| compound | system | theory | remark | result |
|---|---|---|---|---|
| amorphous InGaZnO4 with 6.9 OH per nm² | band of the bend of OH bonded to Si (one mode per cell) at the reacting site after the step O-SiH3* + H2O → O-SiH2(OH)* + H2 (earlier: SiH3(NiPr2) binds at O-H and loses NiPr2 as HNiPr2), 1.2 nm² cell | PBEsol | not checked against measurements; one small patch, and a learned potential made the glass; the product may have lower forms; rough, from few k-points | infrared intensity (per cell, summed over both in-plane directions) 110 km/mol |
| surface-hydroxylated α-Al2O3(0001) with bridge-bonded OH at an areal density of 15.3 nm⁻² | band of the bend of CH bonded to two C (mixed with the C-C stretch of CH bonded to two C; the 4th highest in wavenumber of 9 such; one mode per cell) at the reacting site after the step O-H* + SiPh(OMe)3 → O-SiPh(OMe)2* + MeOH, 1.4 nm² cell | r2SCAN+rVV10 | not checked against measurements; the product may have lower forms | infrared intensity (per cell, field normal to the surface) 4.2 km/mol |
| hydroxylated (101) face of α-cristobalite SiO2 with 4.9 OH nm⁻² present as single silanols | band of the Hf-O stretch of OH bonded to Hf (mixed with the bend of OH bonded to Hf; one mode per cell) at the reacting site after the step Hf-O-H* + SiMe3(NMe2) → Hf-O-SiMe3* + HNMe2 (earlier: HfCl4 binds at O-H and loses Cl as HCl, then H2O replaces the grafted group's Cl with OH, releasing HCl (three times)), 1.6 nm² cell | rev-vdW-DF2 | not checked against measurements; another conformer than in r2SCAN+rVV10; the product may have lower forms | infrared intensity (per cell, field normal to the surface) 1.3 km/mol |
| (0001)-oriented β-Si3N4 with 6.0 NH2 and 6.0 NH surface species per nm² | band of the Si-N stretch of NH2 bonded to Hf and Si (one mode per cell) at the reacting site before the step N-Hf(NH2)(NEtMe)2* + NH3 → N-Hf(NH2)2(NEtMe)* + HNEtMe (earlier: Hf(NEtMe)4 binds at N-H and loses NEtMe as HNEtMe, then NH3 replaces the grafted group's NEtMe with NH2, releasing HNEtMe), 1.5 nm² cell | PBEsol | not checked against measurements; rough, from few k-points | infrared intensity (per cell, summed over both in-plane directions) 4.5 km/mol |
| Ru(0001) surface with a (2×2) overlayer of O in hcp hollows at 0.25 ML coverage | band of the Ru-O stretch of O bonded to three Ru and Ti (the lower in wavenumber of 2 such; 2 modes per cell) at the reacting site after the step Ti(NMe2)4 → Ti(NMe2)3* + NMe2*, 1.0 nm² cell | r2SCAN+rVV10 | not checked against measurements; the product may have lower forms | infrared intensity (per cell, field normal to the surface) 0.7 km/mol |
| H-passivated Si(100)-2×1 surface made up of H–Si–Si–H dimers | band of the C-O stretch of O bonded to C and Ir (mixed with the C-C stretch of CH bonded to two C; the higher in wavenumber of 2 such; 2 modes per cell) at the reacting site after the step Si-H* + Ir(acac)3 → Si-Ir(acac)2* + Hacac, 1.2 nm² cell | rev-vdW-DF2 | not checked against measurements; the product may have lower forms | infrared intensity (per cell, field normal to the surface) 22 km/mol |
| hydroxylated m-HfO2(-111) with 2.3 terminal and 2.3 bridging OH groups per nm² | band of the bend of CH bonded to two C and Ru (mixed with the C-C stretch of CH bonded to two C and Ru; the 3rd highest in wavenumber of 4 such; 3 modes per cell) at the reacting site after the step O-H* + Ru(EtCp)(dmpd) → O-Ru(EtCp)* + Hdmpd (dmpd = 2,4-dimethylpentadienyl), 1.3 nm² cell | r2SCAN+rVV10 | not checked against measurements; the product may have lower forms | infrared intensity (per cell, field normal to the surface) 4.2 km/mol |
| clean (110) surface of molybdenum | band of the bend of CH bonded to two C and two Mo (mixed with the C-C stretch of CH bonded to two C and two Mo; the highest in wavenumber of 5 such; one mode per cell) at the reacting site after the step C5H5* → C5H4* + H* (earlier: Cp is adsorbed alone), 1.1 nm² cell | r2SCAN+rVV10 | not checked against measurements; the product may have lower forms | infrared intensity (per cell, field normal to the surface) 0.0 km/mol |